Within r²SCAN-D4//ωB97X-D3(BJ), the HfO + H⁺ + 2e⁻ channel in the electron ionization of gas-phase Hf(O)H (remark: not checked against measurements) is found to have a reaction threshold energy from thermochemistry at 0 K of 16.27 eV.

Within r²SCAN-D4//ωB97X-D3(BJ), the polar dissociation of an isolated ScCl$_3$(CO) molecule to ScCl$_3$⁻ and CO⁺ by electron impact (remark: not checked against measurements) is found to have a reaction threshold energy from thermochemistry at 0 K of 12.71 eV.

the reaction PH$_2$(CF$_3$)(g) + e⁻ → PH(CF$_3$)⁺(g, rearranged) + H⁻(g) + e⁻ was studied in r²SCAN-D4//ωB97X-D3(BJ) (remark: not checked against measurements), where its reaction threshold energy from thermochemistry at 0 K equals 11.03 eV.

Within ωB97M-V//ωB97X-D3(BJ), the gas-phase ion-pair formation e⁻ + guan → (CH3)2NCNCH(CH3)2⁺ + NiPr⁻ + e⁻ (parent molecule: the neutral radical of the N,N'-diisopropyl-2-dimethylamidoguanidinato ligand) (remark: not checked against measurements) is found to have a reaction threshold energy from thermochemistry at 0 K of 8.41 eV.

Within ωB97M-V//ωB97X-D3(BJ), the polar dissociation of an isolated NbO(OH)2 molecule to Nb(OH)2⁺ and O⁻ by electron impact (remark: not checked against measurements; unsure, as CCSD(T) disagrees) is found to have a reaction threshold energy from thermochemistry at 0 K of 12.64 eV.

Within PBE0-D3(BJ)//ωB97X-D3(BJ), the gas-phase dissociative ionization e⁻ + MoCl(PMe3) → MoCl + PMe3⁺ + 2 e⁻ (remark: not checked against measurements) is found to have a reaction threshold energy from thermochemistry at 0 K of 9.33 eV.

Within B2GP-PLYP-D3(BJ)//ωB97X-D3(BJ), the gas-phase ion-pair formation e⁻ + SiMe3(NC4H8) → SiMe3⁻ + NC4H8⁺ (rearranged) + e⁻ (ligand: pyrrolidino) (remark: not checked against measurements) is found to have a reaction threshold energy from thermochemistry at 0 K of 8.45 eV.

Within r²SCAN-D4//ωB97X-D3(BJ), the gas-phase ion-pair formation e⁻ + FeCpH → FeH⁺ + Cp⁻ + e⁻ (remark: not checked against measurements) is found to have a reaction threshold energy from thermochemistry at 0 K of 9.68 eV.

the gas-phase dissociative ionization e⁻ + InMeF2 → InMeF + F⁺ + 2 e⁻ was studied in PBE0-D3(BJ)//ωB97X-D3(BJ) (remark: not checked against measurements), where its reaction threshold energy from thermochemistry at 0 K equals 22.04 eV.

the gas-phase electron-impact dissociative ionization CuF(NH$_2$) + e⁻ → NH$_2$⁺ + CuF + 2e⁻ was studied in PBE0-D3(BJ)//ωB97X-D3(BJ) (remark: not checked against measurements; the double hybrid and the other functionals disagree), where its reaction threshold energy from thermochemistry at 0 K equals 13.83 eV.

the gas-phase ion-pair formation e⁻ + SiHMe2Cl → SiMe2Cl⁺ + H⁻ + e⁻ was studied in B2GP-PLYP-D3(BJ)//ωB97X-D3(BJ) (remark: not checked against measurements), where its reaction threshold energy from thermochemistry at 0 K equals 10.04 eV.

the gas-phase dissociative ionization e⁻ + SnMe3(NHMe) → SnMe2(NHMe)⁺ + CH3 + 2 e⁻ was studied in B2GP-PLYP-D3(BJ)//ωB97X-D3(BJ) (remark: not checked against measurements), where its reaction threshold energy from thermochemistry at 0 K equals 8.78 eV.